DFT results

| compound | symmetry | case | method | remark | result |
|---|---|---|---|---|---|
| alpha-Al2O3 | R-3c | Ga on Al's site next to Zr on Al's site, charge +1 | r2SCAN meta-GGA | - | avg. Bader charge (3 O sites, 1.5 Å from defect center) -1.53 e; avg. Bader charge (3 O sites, 2.8 Å from defect center) -1.56 e; avg. Bader charge (3 O sites, 2.9 Å from defect center) -1.55 e; avg. Bader charge (3 Al sites, 2.9 Å from defect center) 2.52 e; avg. Bader charge (2 Al sites, 3.0 Å from defect center) 2.52 e |
| bare, unpassivated (001) surface of the monoclinic polymorph of HfO2 | - | surface O atom (bonded to 2 Hf, and to Al of the adsorbate; 0.1 Å above the adsorbate-free surface's top heavy atom) beside reacted AlCl3 (split into AlCl2 (on Hf and O) and Cl (on Hf)), coverage 0.95 × 10¹⁴ cm⁻² | r²SCAN on r²SCAN+rVV10 geometries | the surface is metastable, as it has a lower form; other products may be lower | atoms-in-molecules (AIM) charge on O in the ground state -1.44 e; final-state Bader charge of O, including the core-hole charge -0.85 e |
| bare β-Ga2O3(010) | - | surface O atom (bonded to 2 Ga, and to Ga of the adsorbate; 0.1 Å below the adsorbate-free surface's top heavy atom) beside reacted GaEt3 (split into C4H10Ga (on O) and C2H5 (on Ga)), coverage 0.73 per nm² | r²SCAN on r²SCAN+rVV10 geometries | the surface is metastable, as it has a lower form; other products may be lower | atoms-in-molecules (AIM) charge on O in the ground state -1.30 e; final-state Bader charge of O, including the core-hole charge -0.79 e |
| monoclinic ZrO2 | P21/c | C on O's site next to Y on Zr's site, charge +3, on the O site with 3 Zr at 2.05 to 2.16 Å | r2SCAN meta-GGA | - | Bader effective charge of an individual O atom at a distance of 3.0 Å from the defect center -1.36 e; Bader effective charge of an individual O atom at a distance of 3.1 Å from the defect center -1.36 e; Bader effective charge of an individual O atom at a distance of 3.3 Å from the defect center -1.33 e; avg. Bader charge (2 O sites, 3.4 Å from defect center) -1.30 e; Bader effective charge of an individual Zr atom at a distance of 3.4 Å from the defect center 2.62 e; Bader effective charge of an individual O atom at a distance of 3.5 Å from the defect center -1.31 e |
| HfZrO4 | Pc | Al on Zr's site next to Ta on Hf's site, polar orthorhombic phase, Hf and Zr in alternate (001) planes, charge -2 | r2SCAN meta-GGA | - | Bader charge of one O atom 3.0 Å from the defect center (lower value of the 2 types at that distance) -1.41 e; q_Bader(O) at 3.0 Å from the defect centre (mean of 2 atoms, higher-valued of 2 distinct sets there) -1.30 e; Bader charge of one O atom 3.2 Å from the defect center (lower value of the 2 types at that distance) -1.42 e; net Bader charge of one oxygen atom located 3.2 Å from the center of the defect, for the higher-valued of 2 kinds of site there -1.33 e; Bader effective charge of an individual O atom at a distance of 3.8 Å from the defect center -1.40 e; Bader effective charge of an individual O atom at a distance of 3.9 Å from the defect center -1.36 e |
| hexagonal La2O3 | P-3m1 | F on O's site next to Sr on La's site, charge 0, on the O site with 6 La at 2.73 Å | r2SCAN meta-GGA | - | Bader effective charge of an individual O atom at a distance of 3.8 Å from the defect center -1.38 e; avg. Bader charge (2 O sites, 4.1 Å from defect center) -1.37 e; Bader effective charge of an individual La atom at a distance of 4.2 Å from the defect center 2.09 e; avg. Bader charge (2 O sites, 5.4 Å from defect center) -1.36 e; Bader effective charge of an individual O atom at a distance of 6.4 Å from the defect center -1.36 e |
| alpha-quartz O2Si | - | Cu_i–B_Si complex, charge 0, atom: O with 1 B at 1.52 Å, 1 Si at 1.62 Å and 1 Cu at 2.04 Å, 1.5 Å from the defect | r2SCAN meta-GGA | - | QTAIM atomic charge of O in the ground state -1.58 e; Δq_Bader(O) relative to the pristine bulk 0.05 e |